{"formula": "zinc metasilicate (ZnSiO3)", "sg": "C2/m, #12", "case": "(001)-oriented surface, 11.0 Å film", "xc": "DFT (PBEsol)", "conduction band minimum below the vacuum level [eV]": 4.73}
{"formula": "WNbSe2Te2", "sg": "P3m1, #156", "xc": "PBE+D3(BJ)", "electronic density of states near the Fermi level (within about 0.4 eV) [states/eV per atom]": 0.468}